DFT results

Formula; Space group; System; Functional; Remark; Formation energy [eV/atom]
GaFeTi; No. 107; -; rSCAN; doubtful: it includes the strain energy of another functional's geometry; -0.30
Mn6BSi2; No. 189; moments aligned ferromagnetically; r2SCAN; -; -0.32